At the r2SCAN+rVV10 level, ZrW2Te6 (No. 162) shows a DOS near EF (about ±0.4 eV) of 0.486 states/eV per atom.

According to PBEsol, a V_Rh⁰ center in CsCl-type RhGa (32-atom simulation cell) has a DOS near EF (about ±0.4 eV) of 0.350 states/eV per atom.